We ran HISS on the (110) surface of YbPb in P4/mmm (10.0 Å film) and found that its calculated band gap is 0.0 eV. We ran PBEsol on Hf2CoN2 in I4/mmm and found that its calculated band gap is 0.0 eV. We ran r2SCAN on the (001) surface of Hf2Pt3 in I4/mmm (7.3 Å film) and found that its calculated band gap is 0.0 eV. When the (110) surface of BaLa3 in P4/mmm (5.2 Å film) is calculated with r2SCAN, the calculated band gap is 0.0 eV. When the (100) surface of SrO2 (strontium peroxide) in Immm (film 14.7 angstroms in thickness) is calculated with HISS, the calculated band gap is 4.1 eV. When the (100) surface of GeLaTi in P4/nmm (film 8.2 angstroms in thickness) is calculated with HSE12s, the calculated band gap is 0.0 eV. When Au2Bi2NaRb3 in Pm is calculated with TM, the calculated band gap is 0.6 eV. When the (101) surface of Co4Ti5W in P4/mmm (film 11.8 angstroms in thickness) is calculated with vdW-DF, the calculated band gap is 0.0 eV. When BaO6PbTa2 in P4/mmm is calculated with BEEF-vdW, the calculated band gap is 0.0 eV. We ran PBEsol on the (010) surface of GeSi in Cm (H-terminated 5.9 Å slab) and found that its calculated band gap is 1.3 eV. As measured, Si0.5Ge0.5 (alloy, amorphous) has an optical gap of 1.45 eV (film, hydrogenated a-Si,Ge:H, about 50 at.% Ge, glow discharge, Tauc plot). We ran r2SCAN on Fe2Ni3Pt5 in C2/m and found that its calculated band gap is 0.0 eV. We ran r2SCAN on Pd2Sc2Sn in P4/mbm and found that its calculated band gap is 0.0 eV. When the (110) surface of MoTi5Zn4 in P4/mmm (film 6.7 angstroms in thickness) is calculated with HSE06, the calculated band gap is 0.0 eV. When FeMn in P-3m1 is calculated with r2SCAN, the calculated band gap is 0.0 eV. When the (10-10) surface of Ta2Zr in P63/mmc (film 4.8 angstroms in thickness) is calculated with HSE06, the calculated band gap is 0.0 eV. We ran vdW-DF-C09 on AlBaGa in P-6m2 and found that its calculated band gap is 0.0 eV. We ran HISS+SOC on the (110) surface of O6SnTa2 in C2/m (film 7.1 angstroms in thickness) (remark: doubtful: the cells may differ in a second way, such as a distortion that only some of them made, so their differences needn't come from the stated change) and found that its calculated band gap is 4.2 eV. We ran HISS on a (100) surface slab of AgO4VZn (ca. 8 Å thick) and found that its calculated band gap is 4.3 eV. When the (110) surface of FeTa in Pm-3m (film 6.4 angstroms in thickness) is calculated with HSE06, the calculated band gap is 0.0 eV. When the (11-20) surface of BaIr in R-3m (6.5 Å film) is calculated with HSEsol, the calculated band gap is 0.0 eV. We ran HSE06 on the (100) surface of In5P2AsSb2 in Imm2 (6.5 Å film) and found that its calculated band gap is 1.0 eV. We ran PBEsol on CoCu4Pt2 in C2/m and found that its calculated band gap is 0.0 eV. We ran HSE06 on the (110) surface of CaLa2Mg in P4/mmm (film 5.7 angstroms in thickness) and found that its calculated band gap is 0.0 eV. We ran HSE06 on the (11-20) surface of CdSe3TeZn3 in P3m1 (film 8.2 angstroms in thickness) and found that its calculated band gap is 2.5 eV.